1. gas-phase ligand exchange between WBr5 and Al(CH3)2Cl to form WBr4Cl and Al(CH3)2Br: ωB97X-D3(BJ) W-Cl distance (new bond in the first product) 2.21 Å, W-Cl Mayer bond order (new bond in the first product) 1.25, Hirshfeld charge on the W in the first product 0.41 e, Al-Br distance (new bond in the second product) 2.27 Å, Al-Br Mayer bond order (new bond in the second product) 1.12, Hirshfeld charge on the Al in the second product 0.55 e
2. gas-phase ligand exchange WO2Cl2 + CH3C(O)OH → WO2(CH3C(O)O)Cl + HCl: ωB97X-D3(BJ) W-Cl distance (reacting bond in the first reactant) 2.25 Å, W-Cl Mayer bond order (reacting bond in the first reactant) 1.09, Hirshfeld charge on the W in the first reactant 0.78 e, H-O distance (reacting bond in the second reactant) 0.97 Å, H-O Mayer bond order (reacting bond in the second reactant) 0.95
3. gas-phase adduct of W(CH3O)2Cl3 with CH3OH preceding protonolysis to W(CH3O)3Cl2 and HCl, S = 1/2: ωB97X-D3(BJ) W-Cl distance (bond that the reaction breaks) 2.42 Å, W-Cl Mayer bond order (bond that the reaction breaks) 0.81, H-O distance (bond that the reaction breaks) 0.97 Å, H-O Mayer bond order (bond that the reaction breaks) 0.91, W-O distance (bond that the reaction forms) 2.19 Å, W-O Mayer bond order (bond that the reaction forms) 0.40